DFT results

DFT (r2SCAN) predicts that ScCuPb (P-62m) (+1.6% biaxial strain in the (10-10) plane) has a N(E) within ~0.2 eV of EF of 0.191 states/eV per atom, a strain energy of 4.415 meV atom⁻¹ and a mean in-plane normal stress in the tension-positive convention of 2.337 GPa.

mBEEF predicts that CsCl-type AlPt has a N(E) within ~0.2 eV of EF of 0.318 states/eV per atom and a Fermi velocity averaged over the Fermi surface of 9.777 10⁵ m/s.

rMGGAC gives Ca2PdAu3In2 (P3m1) (at 1 GPa) (remark: doubtful: the run may have ended in a false, metastable or unconverged electronic or spin state) a N(E) within ~0.2 eV of EF of 0.458 states/eV per atom.

DFT-LDA gives TcCsBr₆ (R3̄m) a N(E) within ~0.2 eV of EF of 0.917 states/eV per atom.

SCAN predicts that tantalum monophosphide (Cmcm) has a N(E) within ~0.2 eV of EF of 0.404 states/eV per atom and a Fermi velocity averaged over the Fermi surface of 5.487 10⁵ m/s.

DFT (PBEsol) predicts that PtHf₂Ge (P2₁/m) (at the lattice parameters of Hf₂CoGe) has a N(E) within ~0.2 eV of EF of 0.607 states/eV per atom.

DFT (r2SCAN) gives GaIr (P2₁/c) a N(E) within ~0.2 eV of EF of 0.515 states/eV per atom.

v2-sregTM gives Sc3Rh2Pt (P4/mmm) (-2% biaxial strain in the (001) plane) (remark: doubtful: the k-mesh, or the interpolation on it, may be too coarse) a N(E) within ~0.2 eV of EF of 0.407 states/eV per atom.

PBEsol+SOC predicts that NiFe₃S₆ (R3̄) has a N(E) within ~0.2 eV of EF of 0.963 states/eV per atom, a max. atomic spin moment ms of 1.031 μ_B and a magnitude of the largest atomic orbital magnetic moment of 0.101 μ_B.

AM05 gives NiHf₂Si₂ (C2/m) a N(E) within ~0.2 eV of EF of 0.545 states/eV per atom.

DFT (r2SCAN) gives Ir2PtNi (P4/mmm) a N(E) within ~0.2 eV of EF of 1.151 states/eV per atom, a Fermi velocity averaged over the Fermi surface of 3.937 10⁵ m/s and a structural energy difference relative to the I4̄m2 form of 72.44 meV atom⁻¹.

vdW-DF2 gives Y₈ON (C2) (biaxial ε∥ = +3%, (010) plane) a N(E) within ~0.2 eV of EF of 1.368 states/eV per atom.

HSE03 predicts that NiAs-type beryllium telluride (P6₃/mmc) (at p = 20 GPa) has a N(E) within ~0.2 eV of EF of 0.117 states/eV per atom.

LDA (VWN) predicts that PdYMg (P6₃/mmc) has a N(E) within ~0.2 eV of EF of 0.740 states/eV per atom.

DFT (r2SCAN) predicts that Ti₂SbBi (R3̄m) has a N(E) within ~0.2 eV of EF of 0.877 states/eV per atom, a Fermi velocity averaged over the Fermi surface of 2.378 10⁵ m/s, a shear modulus (VRH average) of 40.96 GPa, a Hill-averaged Young's modulus of 106.2 GPa, a C11 of 135.7 GPa and a C12 of 54.20 GPa.

DFT (PBEsol) gives Sr2Pt3Sb4 (P-4m2) a N(E) within ~0.2 eV of EF of 0.412 states/eV per atom.